{"formula": "Cs2Co4Se3S", "sg": "Amm2", "xc": "HSE", "density of states within about 0.2 eV of the Fermi level [states/eV per atom]": 0.150, "spin polarisation near the Fermi level [%]": -100, "largest spin moment on one atom [μB]": 2.361}
{"formula": "TaIr5", "sg": "Cmmm", "case": "(001)-plane biaxial strain: -0.75%", "xc": "GGA-PBEsol", "density of states within about 0.2 eV of the Fermi level [states/eV per atom]": 0.592, "energy relative to the unstrained cell [meV/atom]": 3.287, "mean in-plane stress, positive in tension [GPa]": -4.901}